Compound  Space group  Case  Theory  Remark  Specific surface energy [J/m²]
HfTi$_2$SiO$_8$  Cmm2, no. 35  (100) facet, film thickness 9.6 Å  r2SCAN+D3(BJ)  -  1.25
Ta$_6$WC$_7$  C2/m, no. 12  (100) facet, film thickness 9.8 Å  r2SCAN+SOC  doubtful: it includes the strain energy of another functional's geometry  2.17